According to r²SCAN+rVV10, a free-standing (011) film of 8 cation layers cut from monoclinic (P21/c) Hf0.5Zr0.5O2 (Hf and Zr in alternate planes, with 3 × (O replaced by NH) on each face per 38 Å² cell) (remark: not checked against measurements; sensitive to the arrangement of H) has a cation interlayer distance d_7,8, counted from the higher-vacuum-level face of 1.368 Å.
At the r²SCAN+rVV10 level, a free-standing (011) film of 8 cation layers cut from polar orthorhombic (Pca21) ZrO2 (polar axis c, with 1 × (O replaced by 2 Cl) on each face per 38 Å² cell, faces named by its polarization as cut) (remark: not checked against measurements; the film left that phase as it relaxed, and what it became depends on the search) shows a cation interlayer distance d_7,8, counted from the positive polar face of 1.526 Å.